Computed values

* intermediate in the aqueous cleavage of the Si-H bond of Si(SiH3)3-H (a cluster model of silicon) by F⁻, 2 further explicit waters, etchant at 1 mol/L, associative path; at this point: adduct: B3LYP-D4/C-PCM Si-H bond distance (bond to the leaving group) 1.580 Å, new Si–F bond length 1.928 Å, angle subtended at the central atom by the added group and the leaving group 180 °
* TaN (P-6m2), (01-12) facet, WC-type structure, 16.3 Å slab, cut between atomic planes 0.42 Å apart, with N outermost on one side and Ta on the other, reconstructed in a cell of 2.94 × 11.69 Å, on the side cut with Ta outermost, for the Ta atom 1.11 Å below the outermost atom: r2SCAN (remark: r2SCAN probably overstates the clean faces' magnetism) Bader charge 1.13 e, shortest tantalum-nitrogen distance 2.202 Å, site-resolved magnetic moment 0.01 μB
* beta-Ga2O3 (C2/m), germanium–magnesium complex (Ge_Ga–Mg_Ga), charge +1, spin 1/2, on the Ga site with 4 O at a mean 1.84 Å and the Ga site with 6 O at a mean 2.00 Å, about C1 symmetry, nucleus: Mg with 6 O at 1.99 to 2.11 Å, part of the defect, 2.1 Å from the atom with the most spin: DD-PBE0 on HSE06 geometries magnesium-25 quadrupole coupling constant eQV_zz/h -4.65 MHz, site spin magnetisation (Voronoi-cell integration) -0.003 electrons
* F/Ag(100) with 6.0 F atoms nm⁻² adsorbed on the originally clean surface, removal of one surface atom as Ag(g), 1.33 nm² surface cell: r2SCAN+rVV10 (remark: not checked against measurements; an upper bound) energy of removal at the most favourable site found, using surface ligands where any are needed 3.60 eV
* alpha-cristobalite SiO2 (101) surface, single silanol coverage 4.9 /nm², reaction O-GaCl2* + Sb(SiMe3)3 → O-GaCl(Sb(SiMe3)2)* + SiMe3Cl (ligand swap with a co-reactant; following O-H* + GaCl3 → O-GaCl2* + HCl; the grafted Ga is bonded to one O and one OH of the surface), 1.63 nm² surface cell: r2SCAN+rVV10 d(Ga–Sb) at the TS (bond formed) 2.55 Å, d(Si–Cl) at the TS (bond formed) 2.56 Å, TS bond length of the Sb–Si bond that is cleaved 3.19 Å, TS bond length of the Ga–Cl bond that is cleaved 2.33 Å, lower limit of the transition-state imaginary frequency 112 cm^-1
* monoclinic ZrO2 (P21/c), Ca on Zr's site next to Ti on Zr's site, charge -2, atom: O with 1 Ti at 1.79 Å, 1 Zr at 2.16 Å and 1 Ca at 2.31 Å, 1.8 Å from the defect: r2SCAN ΔSCF (remark: such values missed their lab check) O 1s binding energy shift with respect to the corresponding site in the pristine bulk -0.40 eV, O 1s core-level binding energy shift relative to the average over O sites in the perfect crystal -0.62 eV, initial-state term of ΔE_B(O 1s) (defective minus perfect crystal, same site) -0.19 eV, final-state relaxation contribution to the O 1s BE shift from the perfect-lattice value at the same site -0.21 eV
* Ta2AlC (P63/mmc), platinum dopant on a tantalum site: r2SCAN (remark: not checked against measurements) solution energy of Pt relative to bulk Pt and bulk Ta 1.76 eV
* HfO2(-111) (monoclinic, hydroxylated, terminal OH 2.3/nm², bridging OH 2.3/nm²), band of the bend of OH bonded to two Hf (the highest in wavenumber of 3 such; one mode per cell) at the reacting site after the step O-H* + HfBr4 → O-HfBr3* + HBr, cell area 1.3 nm²: PBEsol (remark: such values missed their lab check in r2SCAN+rVV10; the product may have lower forms) band position (harmonic approximation) 1155 cm^-1
* gallium zinc oxide (amorphous, 1 Ga per 2 Zn), O atom (bonded to 3 Ga and 1 Zn at 1.87 to 2.23 Å), quenched structure 6, no defects: HSE06 on r2SCAN geometries (remark: such values missed their lab check; a learned potential made the glass) C_Q(¹⁷O) 3.72 MHz
* amorphous-phase In2O3, O atom (of those within 4 Å) whose 1s level changes most at interstitial H (charge -1): HSE06 on r2SCAN geometries (remark: such values missed their lab check; a learned potential made the glass; some sites aren't minima in HSE06; some sites include a lasting rearrangement of the glass; most sites probably have a lower form) 28-site mean of the magnitude of C_Q = eQV_zz/h for O-17 3.35 MHz, smallest magnitude of C_Q = e²qQ/h for ¹⁷O among 28 sites 0.98 MHz, ¹⁷O C_Q magnitude (max of 28 sites) 5.14 MHz, standard deviation (1σ) of the magnitude of the ¹⁷O quadrupolar coupling constant C_Q over 28 sites 1.17 MHz, average absolute quadrupolar coupling constant C_Q of O-17, 10 sites bonded to 3 In 4.50 MHz, average absolute quadrupolar coupling constant C_Q of O-17, 18 sites bonded to 4 In 2.72 MHz
* rhombohedral YOF, selenium dopant on a fluorine site: DD-RSH-CAM (remark: the host's gap may be too wide; this method missed its lab check) transition level (+/−) above E_v 3.79 eV, transition level (+/−) below E_c 4.74 eV
* the aqueous cleavage of the Sc-N bond of Sc(OH)F(H2O)-NHSc(OH)2(H2O) (a cluster model of ScN) by HF2⁻, 3 further explicit waters, etchant at 1 mol/L, a path on which the metal first binds the new group: ωB97M-V/C-PCM//B3LYP-D4 (remark: this method missed its lab check; includes the metal's uptake of water; the metal may hold too few waters; forms with a further bridge, which can be much lower, were left out) ΔG(separated reactants → product complex) at 25 °C -248.3 kJ mol⁻¹
* hydroxylated anatase TiO2(001) surface (4.7 terminal OH/nm²), Cl atom (bonded to Hf) of intact adsorbed HfCl4, coverage 0.78 × 10¹⁴ cm⁻²: HSE06 ΔSCF on r2SCAN+rVV10 geometries (remark: not checked against measurements; the real surface's full reconstruction is left out) Cl 2p3/2 XPS chemical shift referenced to the Cl atom bonded to Hf in the free HfCl4 molecule -1.93 eV
* 2H-MoSe2, chromium interstitial: DD-RSH-CAM (remark: a lower state may be missing; a less sure level; this method missed its lab check on levels) zero-phonon energy for electron capture at a centre of charge +2 1.00 eV, E_rel (e⁻ capture at q = +2) 0.06 eV, PL peak position for radiative electron capture by the +2 charge state 0.94 eV, emission bandwidth at 300 K for electron capture by a center of charge +2 0.13 eV
* supported Sb_2 cluster on SiC(0001) (4H polytype, one terminal H on every top Si site), prior to any reaction with the substrate: r2SCAN+rVV10 (remark: this method missed its lab check) energy difference between heaped or upright and flat-lying structures (former minus latter) 0.03 eV
* indium zinc oxide (amorphous, 1 In per 1 Zn), O atom (bonded to 2 In and 2 Zn at 1.96 to 2.22 Å), quenched structure 5, no defects: r2SCAN (remark: such values missed their lab check; a learned potential made the glass) C_Q(¹⁷O) 3.77 MHz, η (EFG) 0.79
* bilayer of GaSe-type GaInS2 (S-In-Ga-S from the bottom) on GaSe-type GaInS2 (S-Ga-In-S from the bottom) sliding from AbbA BaaB to AbbA CbbC stacking, registry given bottom first, anions in caps: LDA (remark: not checked against measurements) fixed lattice constant (a = a_monolayer) 3.660 Å, energy barrier to sliding out of AbbA BaaB stacking 16.71 meV per unit cell, sliding barrier per area (out of AbbA BaaB stacking) 1.440 meV/Å², energy barrier for layer sliding from AbbA CbbC stacking 10.88 meV per unit cell, peak interlayer shear stress (out of AbbA BaaB stacking) 305 MPa
* reaction Hf(CH3)2* + H* → Hf(CH3)* + CH4* on the Hf/N-terminated HfN(100) surface: rev-vdW-DF2 (remark: this method missed its lab check; only an estimate, as no saddle converged) barrier height from the separately adsorbed reactants 1.24 eV
* one Ir adatom on monolayer WS2 stretched biaxially by 3%: r2SCAN+rVV10 (remark: this method missed its lab check on barriers) activation energy for adatom hopping along the easiest direction 1.180 eV
* As dangling bond (backed by one As, one Ga and one In) with added OH near the interface of Al2O3 on As-terminated In0.5Ga0.5As(001), interface 2: In0.5Ga0.5As(001)/Al2O3, lower In0.5Ga0.5As face, As termination, 1.3 Å into In0.5Ga0.5As: HISS (remark: one site in one model; one charge is only metastable; a lower structure may be missing; the passivant doesn't stay bonded at the defect; the defect moves or rebonds away from this site; its depth differs with its charge; the same calculation in HSE06 missed its lab check) thermodynamic charge transition level ε(-1/-2) referenced to the In0.5Ga0.5As valence band maximum -0.23 eV
* amorphous mixed oxide of indium, gallium and zinc in the atomic proportions 3:1:2, O atom (bonded to 3 In; 3.09 Å from the defect) at an O vacancy holding two H (charge 0; as two H on metals; the missing O was bonded to 2 In, 1 Ga and 1 Zn; nearest metals In at 2.0 Å, In at 2.2 Å, Ga at 2.3 Å, Zn at 2.8 Å and Ga at 3.3 Å): r2SCAN (remark: not checked against measurements; a learned potential made the glass; includes a lasting rearrangement of the glass; with the core hole its sign may differ) initial-state ΔBE(O 1s) vs. the O mean in the defect-free film -0.88 eV, O 1s binding energy shift in the initial-state approximation, relative to the same atom without the defect 0.00 eV
* initially bare Nb(110), after adsorbing 9.8 F per nm², reaction HF(g) → F(surface) + 1/2 H2(g), 0.92 nm² cell: RPBE//r2SCAN+rVV10 (remark: r2SCAN+rVV10 missed its lab check) avg. reaction energy, zero to current coverage -1.67 eV
* zinc-blende ZnSe, aluminum–vacancy complex (Al_Zn–V_Zn), charge -1, atom: Al with 4 Se at 2.35 to 2.43 Å, part of the defect: HSE06 ΔSCF on r2SCAN geometries (remark: such values missed their lab check, which had only other elements) ΔE_B(Al 2p) relative to Al_Zn (q = +1) -0.81 eV
* CuCl(110), reaction Cu* + Cl* + en(g) → Cu vacancy + CuCl(en)(g) (en = ethylenediamine) at a top Cu atom (originally bonded to 3 Cl), 1.60 nm² surface cell: HSE06-D3(BJ)//r2SCAN+rVV10 (remark: not checked against measurements; the whole slab distorted, so it may not be the real surface) net reaction energy per atom removed 0.99 eV